| Crystal | Symmetry | Case | Method | Remark | Result |
|---|---|---|---|---|---|
| RuCo2CuAl4 | I4/mmm | - | PET-OMat-S (machine-learned potential) | - | volume per atom 12 Å³/atom |
| Ta2W3S10 | No. 8 | 2D sheet, thickness of 2 layers | r²SCAN+D3(BJ) | - | cleavage energy Ecl 0.5 J/m² |
| ordered Sn0.6Si0.4 | No. 160 | - | r²SCAN | - | crystal density 4.771 g/cm3; average distance from each atom to its closest neighbor 2.574 Å; cell parameter a 4.331 Å; c-axis lattice parameter 52.99 Å; mean nearest-neighbour (NN) distance of silicon for a coordination number of 4 2.595 Å |
| Ni4CuIn | No. 216 | neutral hydrogen interstitial (H_{i}), 24-atom supercell, referenced to the pure elements | vdW-DF3-opt1 | not the ground state; doubtful | E_form 0.0 eV |